Calculated properties

FeRhCoSi (F4̄3m)
functional: r²SCAN
remark: without LO-TO splitting
highest zone-center phonon: 293 cm-1